Simulation summary

## M-phase (P21/c) HfO2 (111) film with 5 layers of metal ions and vacuum on both sides, NH groups replacing surface oxygen one for one, 2 per 49 Å² on each face
r²SCAN+rVV10 results
remark: not checked against measurements; sensitive to the arrangement of H; the k-mesh can miss a band edge
ionisation energy (mean of both faces): 6.09 eV
electron affinity (mean of both faces): 1.65 eV
calculated band gap (counting any surface states): 4.44 eV

## freestanding (111)-oriented ZrO2 thin film 5 cation layers thick, cut from the ferroelectric orthorhombic Pca2_1 phase, polar axis along c, under -1.5% biaxial strain, clean surfaces
one-shot HSE06 on r²SCAN+rVV10 orbitals and geometries results
remark: this method missed its lab check; the k-mesh can miss a band edge
ionisation energy (from the bulk band edge, polarization's positive face): 7.09 eV
ionisation energy (from the bulk band edge, polarization's negative face): 9.06 eV

## M-phase (P21/c) ZrO2 (-111) film with 6 layers of metal ions and vacuum on both sides, clean surfaces, 1 Sr substituting for Zr and 1 O vacancy per 44 Å² cell, dopants in the central layers
one-shot HSE06 on r²SCAN+rVV10 orbitals and geometries results
remark: not checked against measurements; the k-mesh can miss a band edge
ionisation energy (face with the higher vacuum level): 7.61 eV
ionisation energy (face with the lower vacuum level): 7.57 eV
electron affinity (face with the higher vacuum level): 2.76 eV
electron affinity (face with the lower vacuum level): 2.73 eV
calculated band gap (counting any surface states): 4.85 eV

## a free-standing (10-10) film of 6 cation layers cut from wurtzite (P63mc) AlN, 3×2 cell, bare
r²SCAN+rVV10 results
remark: the same calculation in HSE06 missed its lab check; the k-mesh can miss a band edge
ionisation energy (from the bulk band edge, mean of both faces): 6.26 eV

## isolated ZnO(0001) slab of 2 cation planes built from the P6_3mc wurtzite phase, (2×2) surface cell, OH⁻ on the positive face and H⁺ on the negative face, 2 of each added per 36 Å²
one-shot HSE06 on r²SCAN+rVV10 orbitals and geometries results
remark: not checked against measurements; sensitive to the arrangement of H; the k-mesh can miss a band edge
ionisation energy (polarization's positive face): 5.20 eV
ionisation energy (polarization's negative face): 6.18 eV
electron affinity (polarization's positive face): 2.02 eV
electron affinity (polarization's negative face): 3.00 eV
calculated band gap (counting any surface states): 3.18 eV

## freestanding (010)-oriented Hf0.5Zr0.5O2 thin film 6 cation layers thick, cut from the ferroelectric orthorhombic Pca2_1 phase, c as the polar axis, Hf layers alternating with Zr layers, each surface carrying 1 adsorbed H2O per 27 Å²
one-shot HSE06 on r²SCAN+rVV10 orbitals and geometries results
remark: not checked against measurements; sensitive to the arrangement of H; the k-mesh can miss a band edge
ionisation energy (mean of both faces): 7.59 eV
electron affinity (mean of both faces): 1.85 eV
calculated band gap (counting any surface states): 5.74 eV

## a free-standing (210) film of 5 cation layers cut from rock salt (Fm-3m) MgO, bare
HSE06 on r²SCAN+rVV10 geometries results
remark: this method missed its lab check; the k-mesh can miss a band edge
ionisation energy (from the bulk band edge, mean of both faces): 5.94 eV

## β-Ga2O3 film (C2/m phase, (001) orientation, free-standing, 6 cation layers), indexed with a = 12.2 Å, b = 3.0 Å, c = 5.8 Å, (2×1) slab, each surface with 2 adsorbed NH3 per 37 Å²
one-shot HSE06 on r²SCAN+rVV10 orbitals and geometries results
remark: not checked against measurements; sensitive to the arrangement of H; the k-mesh can miss a band edge
ionisation energy (face with the higher vacuum level): 6.82 eV
ionisation energy (face with the lower vacuum level): 6.38 eV
electron affinity (face with the higher vacuum level): 2.95 eV
electron affinity (face with the lower vacuum level): 2.52 eV
calculated band gap (counting any surface states): 3.86 eV

## free-standing θ-Al2O3(100) slab (C2/m) with 6 cation layers, indexed with a = 11.8 Å, b = 2.9 Å, c = 5.6 Å, (2×1) slab, each surface with 5 adsorbed H2O per 33 Å²
one-shot HSE06 on r²SCAN+rVV10 orbitals and geometries results
remark: not checked against measurements; some molecules are loosely bound and turn easily; sensitive to the arrangement of H; the k-mesh can miss a band edge
ionisation energy (face with the higher vacuum level): 5.66 eV
ionisation energy (face with the lower vacuum level): 5.63 eV
electron affinity (face with the higher vacuum level): 0.73 eV
electron affinity (face with the lower vacuum level): 0.70 eV
calculated band gap (counting any surface states): 4.93 eV

## a free-standing (112) film of 10 cation layers cut from anatase (I41/amd) TiO2, bare
r²SCAN+rVV10 results
remark: the same calculation in HSE06 missed its lab check; the k-mesh can miss a band edge
ionisation energy (from the bulk band edge, mean of both faces): 8.17 eV

## 5-cation-layer free-standing (100) slab of NaCl-type GaN (Fm-3m), clean slab
r²SCAN+rVV10 results
remark: the same calculation in HSE06 missed its lab check; the k-mesh can miss a band edge
ionisation energy (from the bulk band edge, mean of both faces): 4.88 eV